Calculated properties

At the ωB97M-V//ωB97X-D3(BJ) level, gaseous ScCp2(SH) (name: bis(cyclopentadienyl)(sulfanyl)scandium) shows a Sc 3d character of the added electron's orbital in the geometry-optimised anion of 63 %, a C 2p character of the added electron's orbital in the geometry-optimised anion of 12 %, a Sc 4s character of the added electron's orbital in the geometry-optimised anion of 11 %, a residual weight of the relaxed anion's extra-electron orbital after projecting out the occupied free-atom shells of 13 % and a r_rms of the extra electron's orbital in the relaxed anion of 1.7 Å.